formula; space group; case; method; remark; net spin within the atom's Voronoi cell [electrons]
diamond cubic elemental silicon; -; B on a lattice site neighboring Au on a lattice site (BSi–AuSi), charge +1, spin 1/2, about C3v symmetry, nucleus: Si with 4 Si at 2.35 to 2.39 Å, 3.61 Å from the atom with the most spin, mean of 3 alike; DD-PBE0 on HSE06 geometries; sensitive to the k-mesh; 0.043
4H-SiC; P63mc; Al on Si's site next to interstitial O, 4H polytype, charge 0, spin 1/2, on the quasi-cubic site of Si, about Cs symmetry, nucleus: Si with 4 C at 1.82 to 1.88 Å, 1.82 Å from the atom with the most spin, mean of 2 alike; DD-PBE0 on HSE06 geometries; -; 0.007